First-principles data

According to DD-PBE0 on HSE06 geometries, Se_Si–V_Si in c-Si (charge -1, spin 1/2, about Cs symmetry, nucleus: Si with 3 Si at 2.36 to 2.43 Å, with the most spin, mean of 2 alike) (remark: sensitive to the k-mesh; the isotropic part lacks core polarization) has an isotropic ²⁹Si hyperfine parameter A_iso of -447 MHz and an anisotropic part b of the silicon-29 hyperfine interaction (where A∥ = a + 2b) of -18.7 MHz.

At the r2SCAN on HSE06 geometries level, V_C–V_C in 4H-CSi (4H polytype, charge +1, spin 1/2, on the hexagonal site of C and the quasi-cubic site of C, about Cs symmetry, nucleus: Si with 4 C at 1.88 to 1.92 Å, 3.09 Å from the atom with the most spin, mean of 2 alike) (remark: the isotropic part lacks core polarization) shows an isotropic ²⁹Si hyperfine parameter A_iso of -8.41 MHz and an anisotropic part b of the silicon-29 hyperfine interaction (where A∥ = a + 2b) of -0.95 MHz.

According to HSE06, N_O–Sn_Si in quartz (O2Si) in No. 154 (charge 0, spin 1/2, about C1 symmetry, nucleus: Si with 3 O at 1.60 to 1.62 Å and 1 N at 1.71 Å, 1.71 Å from the atom with the most spin) (remark: the isotropic part lacks core polarization) has an isotropic ²⁹Si hyperfine parameter A_iso of 37.8 MHz and an anisotropic part b of the silicon-29 hyperfine interaction (where A∥ = a + 2b) of 0.74 MHz.

According to r2SCAN on HSE06 geometries, Ta_i in β-N4Si3 (charge +2, spin 3/2, about S6 symmetry, nucleus: Si with 4 N at 1.72 to 1.79 Å, 3.47 Å from the atom with the most spin, mean of 6 alike) (remark: the isotropic part lacks core polarization) has an isotropic ²⁹Si hyperfine parameter A_iso of -8.50 MHz and an anisotropic part b of the silicon-29 hyperfine interaction (where A∥ = a + 2b) of -0.47 MHz.